Computed values

When Fe2Pd8Sn in C2/m is calculated with r2SCAN, the electron occupation of the 5p subshell per tin atom is 2.6 and the barycentre of the filled part of the Sn 5p band referenced to the Fermi energy is -4.07 eV. We ran r2SCAN+rVV10 on K2CeUS4 in P2/m and found that its electron occupation of the 5f subshell per uranium atom is 3.1, its barycentre of the filled part of the U 5f band referenced to the Fermi energy is -0.60 eV, its electron occupation of the 3p subshell per sulfur atom is 4.8 and its barycentre of the filled part of the S 3p band referenced to the Fermi energy is -3.78 eV.